DD-RSH-CAM predicts that a Nb substitutional on Ti in Pb$_{2}$ZrTiO$_{6}$ [#160] (remark: this charge state isn't settled) has a d$_{NN}$(Nb–O) at q = +1 of 1.90 angstrom, a Nb displacement from the ideal lattice site, charge state +1 of 0.03 angstrom, a d$_{NN}$(Nb–O) at q = 0 of 1.90 angstrom and a Nb displacement from the ideal lattice site, charge state 0 of 0.03 angstrom.
r²SCAN predicts that Nb on Zn's site in wurtzite ZnO [P63mc] has a d$_{NN}$(Nb–O) at q = +3 of 1.85 angstrom, a Nb displacement from the ideal lattice site, charge state +3 of 0.04 angstrom, a d$_{NN}$(Nb–O) at q = +2 of 1.92 angstrom and a Nb displacement from the ideal lattice site, charge state +2 of 0.14 angstrom.
r²SCAN predicts that a Nb substitutional on Hf in monoclinic HfO$_{2}$ [#14] has a d$_{NN}$(Nb–O) at q = -1 of 2.11 angstrom, a Nb displacement from the ideal lattice site, charge state -1 of 0.05 angstrom, a d$_{NN}$(Nb–O) at q = -2 of 2.11 angstrom and a Nb displacement from the ideal lattice site, charge state -2 of 0.15 angstrom.
r²SCAN predicts that a Nb substitutional on Zr in monoclinic ZrO$_{2}$ has a d$_{NN}$(Nb–O) at q = 0 of 2.01 angstrom, a Nb displacement from the ideal lattice site, charge state 0 of 0.03 angstrom, a d$_{NN}$(Nb–O) at q = -1 of 2.10 angstrom and a Nb displacement from the ideal lattice site, charge state -1 of 0.06 angstrom.
r²SCAN gives Nb on Ce's site in ceria (CeO2) [Fm-3m] a d$_{NN}$(Nb–O) at q = +1 of 1.93 angstrom and a Nb displacement from the ideal lattice site, charge state +1 of 0.04 angstrom.
r²SCAN gives a Nb substitutional on Si in zircon-type ZrSiO$_{4}$ a d$_{NN}$(Nb–O) at q = +1 of 1.82 angstrom, a Nb displacement from the ideal lattice site, charge state +1 of 0.00 angstrom, a d$_{NN}$(Nb–O) at q = 0 of 1.87 angstrom, a Nb displacement from the ideal lattice site, charge state 0 of 0.00 angstrom, a d$_{NN}$(Nb–O) at q = -1 of 1.91 angstrom and a Nb displacement from the ideal lattice site, charge state -1 of 0.00 angstrom.
r²SCAN predicts that a Nb substitutional on Bi in Aurivillius-phase SrBi$_{2}$Ta$_{2}$O$_{9}$ [#36] has a d$_{NN}$(Nb–O) at q = +2 of 1.83 angstrom, a Nb displacement from the ideal lattice site, charge state +2 of 0.38 angstrom, a d$_{NN}$(Nb–O) at q = +1 of 1.95 angstrom and a Nb displacement from the ideal lattice site, charge state +1 of 0.31 angstrom.
r2SCAN+rVV10 predicts that a Nb substitutional on Sn in alpha-SnO [#129] has a d$_{NN}$(Nb–O) at q = +2 of 1.97 angstrom and a Nb displacement from the ideal lattice site, charge state +2 of 0.28 angstrom.
DD-RSH-CAM predicts that a Nb substitutional on W in WO$_{3}$ [#14] (remark: this charge state isn't settled) has a d$_{NN}$(Nb–O) at q = +3 of 1.77 angstrom, a Nb displacement from the ideal lattice site, charge state +3 of 0.86 angstrom, a d$_{NN}$(Nb–O) at q = +2 of 1.79 angstrom, a Nb displacement from the ideal lattice site, charge state +2 of 0.50 angstrom, a d$_{NN}$(Nb–O) at q = -1 of 1.77 angstrom and a Nb displacement from the ideal lattice site, charge state -1 of 0.05 angstrom.
DD-RSH-CAM gives a Nb substitutional on Ga in ZnInGaO$_{4}$ [#160] a d$_{NN}$(Nb–O) at q = +2 of 1.87 angstrom, a Nb displacement from the ideal lattice site, charge state +2 of 0.00 angstrom, a d$_{NN}$(Nb–O) at q = +1 of 1.87 angstrom and a Nb displacement from the ideal lattice site, charge state +1 of 0.09 angstrom.